First-principles data

formula; space group; case; functional; average volume per atom [Å^3/atom]
In₂CaO₄; Fd3̄m; -2.4% biaxial strain in the (001) plane; GGA-PBEsol; 14.0
ZnV2N4; Fd-3m; -; r²SCAN; 10.0